First-principles data

orthorhombic Sn$_2$RuLa$_5$ [Pbam, No. 55] by r2SCAN+rVV10 => shear modulus of elasticity 25 GPa, E 64 GPa
Hf5Se4 [I4/m], (110) surface by RPBE => H adsorption energy (RPBE) -0.37 eV, OH adsorption energy using the revised PBE functional of Hammer, Hansen and Nørskov -1.39 eV, relative adsorption energy E$_{ad}$(H) − E$_{ad}$(OH) at the RPBE level 1.02 eV
V3Cr2 [I4/mmm] by DFT (r2SCAN) => theoretical bandgap energy 0.00 eV
hexagonal Mn$_{10}$Si$_3$Sb$_3$ [P$\bar{6}$2m, No. 189] by DFT (r2SCAN) => atomic volume 15.0 Å3/atom
B2 AuGd by DFT (r2SCAN) => density ρ 12.40 g/cm^3, energy relative to competing phases 38 meV atom⁻¹, cohesive energy 4.57 eV/atom, electronic density of states at the Fermi level N(E$_F$) 0.53 per eV per atom
orthorhombic SnInAgS$_4$ [Imma, No. 74] by r2SCAN+rVV10 => compression modulus 74 GPa
hexagonal Ti$_3$GeN$_2$(10$\bar{1}$0) slab [P6$_3$/mmc, No. 194] by DFT (r2SCAN) => r²SCAN ΔE$_{ads}$(H) -0.05 eV
tetragonal Hg$_7$Pd$_2$Cs$_3$ [I4/mmm, No. 139] by DFT (r2SCAN) => shear modulus of elasticity 8 GPa, E 20 GPa
trigonal PtAcI [P$\bar{3}$m1, No. 164] by DFT (r2SCAN) => theoretical bandgap energy 0.96 eV
Mg3Si2Se6 [P-31c], (10-10) surface, slab: large by the study of adsorption in HSE06 (starting from r2SCAN+rVV10's structures) => HSE06 adsorption energy of CO -0.32 eV
Co2CuSn [I4/mmm] by DFT (r2SCAN) => shear modulus of elasticity 62 GPa, E 159 GPa
rhombohedral Be$_3$Ta [R$\bar{3}$m, No. 166] by DFT (LDA) => shear modulus of elasticity 151 GPa, E 353 GPa
tetragonal Ga$_2$GeTe [I$\bar{4}$2d, No. 122] by the study of doping limits (r2SCAN, against HSE06's band edges) => VBM-referenced Fermi energy at the hole-doping limit -0.16 eV, n-type doping limit (E$_{CBM}$ − E$_F$) 0.28 eV
orthorhombic BeDyCsTe$_3$ [Cmcm, No. 63] by hybrid DFT (HSE06) (remark: 4f levels left out) => theoretical bandgap energy 2.01 eV
hexagonal AgSrP(10$\bar{1}$2) slab [P6$_3$/mmc, No. 194] by DFT (r2SCAN) => VBM depth below vacuum 3.24 eV
Al31Bi [Pm-3m, cubic] by DFT (r2SCAN) => magnetic moment 0.00 μB/atom
rock-salt TaC [Fm-3m], (100) surface, slab: large by the study of adsorption in BEEF-vdW (on RPBE's structures) => BEEF-vdW ensemble uncertainty in the H adsorption energy 0.20 eV
triclinic PtNi$_7$Si$_8$ [P$\bar{1}$, No. 2] by r2SCAN+rVV10 => compression modulus 187 GPa
cubic Sn$_{12}$Au$_4$Ca(211) slab [Im$\bar{3}$, No. 204] by DFT (r2SCAN) => surface energy 0.63 J/m^2
Rb3SrNb4(PO4)8 [Cm] by hybrid DFT (HSE06) (remark: the magnetic order is undecided) => site magnetic moment (max.) 0.45 Bohr magnetons, μ_0M_s 0.02 T
RuGa15Si8Te8 [C2] by r2SCAN+rVV10 (remark: the magnetic order is undecided) => magnetic moment 0.03 μB/atom
Al4C2SeS [I-4], Ca on Al's site by the study of a defect (r2SCAN, along one configuration coordinate) => full width at half height of the defect luminescence band at 300 K 0.35 eV, defect Huang-Rhys factor S 6.8
hexagonal SnCs$_2$Ge$_3$O$_9$(0001) slab [P6$_3$/m, No. 176] by DFT (r2SCAN) (remark: perhaps lowered by a distortion) => surface energy 0.98 J/m^2
triclinic Rh$_7$BiBa$_8$F$_{40}$ [P$\bar{1}$, No. 2] by hybrid DFT (HSE06) => theoretical bandgap energy 3.13 eV
cubic ordered Mg$_{0.75}$Cd$_{0.25}$Se [P$\bar{4}$3m, No. 215], Tl$_{\mathrm{Mg}}$ by r2SCAN+rVV10, against HSE06's band edges => depth of the donor charge transition level from the CBM 1.08 eV, acceptor CTL w.r.t. VBM 2.43 eV, ionisation energy of the defect's deepest level with respect to the closer band edge 1.08 eV
orthorhombic SnPbS$_2$ [Pmc2$_1$, No. 26] by hybrid DFT (HSE06) => theoretical bandgap energy 1.21 eV [measured: SnPbS2 (Pnma): optical gap = 1.05 eV]
hexagonal Ti$_2$Hf(11$\bar{2}$0) slab [P6/mmm, No. 191] by DFT (r2SCAN) => WF 4.21 eV
orthorhombic Ti$_3$GeO$_8$ [C222, No. 21] by Slack's formula on r2SCAN's elastic constants => phonon thermal conductivity at T = 300 K (Slack model) 5.8 W/(m K)
hexagonal GaNb$_4$C$_2$ [P6$_3$/mmc, No. 194] by DFT (r2SCAN) => shear modulus of elasticity 116 GPa, E 294 GPa
triclinic Ir$_6$InY$_{17}$O$_{36}$ [P1, No. 1] by r2SCANh => formation energy -3.00 eV/atom
tetragonal Pd$_6$FeMn(001) slab [P4/mmm, No. 123] by RPA, on RPBE's structures => H adsorption energy (RPA) -0.45 eV
LiMnI3 [R-3] by r2SCAN+U+rVV10 => compression modulus 24 GPa